Within r²SCAN, a neutral Sc vacancy (site 3 of 3) in YSc3InN5 (Imm2) (30-atom cell, from the pure elements) (remark: doubtful: it includes the strain energy of another functional's geometry) is found to have a formation energy of 9.5 eV.
YOI (P4/nmm) was studied in vdW-DF-cx, where its volume equals 23 Å³ per atom.
A chlorine dopant on a nitrogen site (Cl(N)) (next to 2 Hf and 4 Zr) in ordered Hf0.2Zr0.8N (#87) (1 in 20) was studied in GGA-PBE, where its substitution energy equals 4.3 eV.
Sb substituting for Se (site 1 of 3) in Mo2SSe3 (P3m1) (1 in 12) was studied in PBE+D3(BJ), where its substitution energy equals 1.9 eV.
Within r²SCAN, a sheet of litharge (PbO) (1 layer) is found to have an electron affinity of 1.7 eV.
A (110) film of AgCl (about 10 Å thick) was studied in PBE+D3(BJ), where its electron affinity equals 4.5 eV.
Within GGA-PBEsol, the neutral oxygen vacancy (V(O)) (site 4 of 5) in LaP3O9 (#20) (26-atom cell, from the pure elements) is found to have a formation energy of 4.4 eV.
Within MACE-MPA-0 (machine-learned potential), Mo2W2Nb (#12) is found to have a formation energy of -0.1 eV per atom.